Computed values

* tungsten vanadium tantalum carbide WV2TaC4 (space group Pmm2, No. 25): WC density of states within about 0.2 eV of the Fermi level 0.474 states/eV per atom